orthorhombic LaCuO₃ (#57), (010)-oriented surface, film thickness 6.3 Å by GGA-PBEsol → electron affinity 4.08 eV
rhombohedral Li₄SrAs₂ (#166), (112̄0)-oriented surface, film thickness 6.6 Å by r²SCAN → electron affinity 3.04 eV
orthorhombic InSbSe₃ (#36), two-dimensional crystal, 2-layer stack by HISS → electron affinity 4.62 eV
orthorhombic IrF₄ (#43), (100)-oriented surface, film thickness 11.7 Å by GGA-PBEsol → electron affinity 7.25 eV
tetragonal AgCd₂AlS₄ (#121), (100)-oriented surface, film thickness 14.3 Å by r²SCAN → electron affinity 4.98 eV
trigonal Ga₂Al₂NP₃ (#156), (112̄0)-oriented surface, film thickness 5.5 Å by HSE12 → electron affinity 3.91 eV
orthorhombic InGaPAs (#25), (010)-oriented surface, film thickness 6.1 Å by HSE → electron affinity 4.62 eV
monoclinic HfPt₄S₄Se₆ (#12), two-dimensional crystal, 1 monolayer by N12 → electron affinity 4.30 eV
orthorhombic BaTeI (#71), (010)-oriented surface, film thickness 13.0 Å by HSE → electron affinity 3.07 eV
monoclinic AgBS₂ (#4), (001)-oriented surface, film thickness 14.2 Å by mTASK → electron affinity 3.43 eV
monoclinic Y₂Se₃ (#15), (010)-oriented surface, film thickness 18.0 Å by HSE → electron affinity 3.55 eV
orthorhombic ordered Cd₀.₂₅Zn₀.₇₅S (#31), (100)-oriented surface, film thickness 9.6 Å by LDA → electron affinity 3.86 eV
monoclinic Ta₂SnO₆ (#12), (010)-oriented surface, film thickness 7.7 Å by r2SCAN+rVV10 → electron affinity 2.89 eV
WMo₃Se₄Te₄, neutral V_Te (site 2 of 4) in a sheet, supercell size: 72 atoms by r²SCAN (remark: doubtful) → electron affinity 4.63 eV
Hf₂SnS₅Se, two-dimensional crystal by HSEsol → electron affinity 5.33 eV
rhombohedral SnGe₄Se₂Te₃ (#160), (112̄0)-oriented surface, film thickness 4.1 Å by r²SCAN → electron affinity 3.95 eV
monoclinic V₂Ti₂O₇ (#12), (010)-oriented surface, film thickness 4.3 Å by r2SCAN+D3(BJ)-ATM → electron affinity 3.84 eV
orthorhombic BaZnO₂ (#33), (110)-oriented surface, film thickness 9.6 Å by MS0 → electron affinity 0.98 eV
Pb2SnSTe2 (P-3m1), (11-20) surface, 4.4 Å film by HSEsol → electron affinity 3.30 eV
Sn5STe4 (R-3m), (11-20) surface, 8.8 Å film by TASK → electron affinity 3.31 eV
trigonal Na₃InCl₆, (0001)-oriented surface, film thickness 12.4 Å by LDA → electron affinity 4.86 eV
tetragonal GeTe₂ (#122), (110)-oriented surface, film thickness 12.4 Å by GGA-PBEsol → electron affinity 4.83 eV
rhombohedral Cd₄HgSTe₄ (#160), (112̄0)-oriented surface, film thickness 6.8 Å by HISS → electron affinity 3.65 eV
tetragonal Na₂CdGeO₄ (#82), (100)-oriented surface, film thickness 7.7 Å by HSE → electron affinity 4.01 eV
tetragonal Hg₂ZnSTe₂ (#119), (100)-oriented surface, film thickness 8.7 Å by HSEsol → electron affinity 4.26 eV
monoclinic Ge₂PtS₂Te₂ (#12), two-dimensional crystal, 2-layer stack by BEEF-vdW → electron affinity 5.29 eV
perovskite YScO₃, (001)-oriented surface, film thickness 5.4 Å by LDA → electron affinity 2.88 eV
Fr2ScAgCl6 (Fm-3m), (110) surface, 14.7 Å film by r²SCAN → electron affinity 3.27 eV
monoclinic In₅N₂As₂Sb (#8), (010)-oriented surface, film thickness 6.0 Å by HSE → electron affinity 4.07 eV
tetragonal CuGa₂AsTe₂ (#119), (100)-oriented surface, film thickness 8.3 Å by HSE → electron affinity 3.79 eV
Cs₂ThI₆, thin (111)-oriented layer, ~14 Å thick, indexed on the ordered crystal's axes, outermost I replaced by Cl by HSE → electron affinity 1.73 eV
monoclinic In₃SbS₆ (#11), (010)-oriented surface, film thickness 5.8 Å by LDA → electron affinity 5.09 eV